First-principles data

Q: What does r2SCAN give for Ta on the Zn site in SnZn2O4 (No. 91) (at the 4a Wyckoff position with 6 O nearest neighbours, average distance 2.13 Å)?
A: The net atomic charge of Ta from Bader analysis, defect charge state +3 is 3.00 e.

Task: estimate the r2SCAN result for a Zn atom (bonded to 4 O; 3.47 Å from the defect) at an O vacancy holding one H (charge +1; as H on metal; the missing O was bonded to 2 Ga and 1 Zn; nearest metals Ga at 1.9 Å, Zn at 2.0 Å, Ga at 2.5 Å, Ga at 2.5 Å and Zn at 3.5 Å) in amorphous Ga-Zn oxide (Ga:Zn = 2:1) (remark: such values missed their lab check; a learned potential made the glass; includes a lasting rearrangement of the glass).
Answer: QCC C_Q for Zn-67 -22.6 MHz and EFG asymmetry parameter η 0.37